[PBEsol] Ga1 Pr1 Rh4 (P6/mmm): volume = 16.9 Å³/atom
[r2SCAN] NbSi2/InAlAs2(110) interface: interface energy = 1.63 J/m²